First-principles data

We ran DFT (r2SCAN) on AgGaSiS4 (I-4, No. 82) and found that its electron effective mass is 0.32 electron masses.
We ran DFT (r2SCAN) on SrPbHg2F8 (I-4m2) and found that its electron effective mass is 2.20 electron masses.
We ran r²SCAN+rVV10 on PdSnTe3 (C2/m, No. 12) and found that its electron effective mass is 0.51 electron masses.
When GeOSe (I212121) is calculated with DFT (r2SCAN), the electron effective mass is 0.38 electron masses.
We ran DFT (r2SCAN) on K2NbSi6O15 (P-1, No. 2) and found that its electron effective mass is 29.00 electron masses.
We ran r²SCAN+U+rVV10 on CsYVBr6 (P312, No. 149) and found that its electron effective mass is 7.70 electron masses.
When KLuO2 (R-3m, No. 166) is calculated with DFT (r2SCAN), the electron effective mass is 0.64 electron masses.
We ran r²SCAN+rVV10 on Cs2CdBr2Cl2 (I4/mmm, No. 139) and found that its electron effective mass is 0.48 electron masses.